Comparing methods with experiment: density

rutile NbO2 (P42/mnm). Calculations give 6.044 g/cm³ with LDA, 5.94 g/cm³ with PBEsol and 5.779 g/cm³ with PBE. In the lab it is 5.9 g/cm³ (rutile type).

TiNb2O7 (C2/m). Calculations give 4.29 g/cm³ with r2SCAN and 4.28 g/cm³ with r2SCAN+U. Experiment gives 4.34 g/cm³ (monoclinic).

EuLu2Se4 (Pnma). Calculations give 7.53 g/cm³ with r2SCAN+rVV10. Experiment gives 7.17 g/cm³ (CaFe2O4 type, X-ray density).

orthorhombic ReO2. Calculations give 11.39 g/cm³ with PBE, 11.61 g/cm³ with r2SCAN and 11.97 g/cm³ with LDA. In the lab it is 11.4 g/cm³ (orthorhombic) and 11.61 g/cm³ (orthorhombic, from unit cell, X-ray).

paralaurionite (Pb(OH)Cl). Calculations give 6.24 g/cm³ with vdW-DF-cx, 6.1 g/cm³ with rev-vdW-DF2 and 6.25 g/cm³ with r2SCAN+rVV10. Measurements give 6.28 g/cm³ (paralaurionite, single crystal, calculated from lattice constants, X-ray cell).

MgAl2O4 spinel (Fd-3m). Calculations give 3.59 g/cm³ with HSE06, 3.59 g/cm³ with PBE0 and 3.659 g/cm³ with LDA. Measurements give 3.58 g/cm³ (spinel).

cubic Li2S. Calculations give 1.68 g/cm³ with vdW-DF3-opt2, 1.688 g/cm³ with PBEsol and 1.643 g/cm³ with PBE. In the lab it is 1.66 g/cm³.

V7S8 (P3121). Calculations give 4.19 g/cm³ with r2SCAN. In the lab it is 4.545 g/cm³ (eliopoulosite, single crystal, from X-ray cell and empirical formula with minor Ni, Fe, Co, Mo, X-ray density).